Simulation summary

elemental rhodium (Fm-3m), Ti-H pair (Ti on Rh's site and interstitial H), 108-site cell, d_pair = 4.27 Å, 1 host neighbor in common, CN(H–Rh) = 6 by r²SCAN -> minimum H-Rh distance 1.94 Å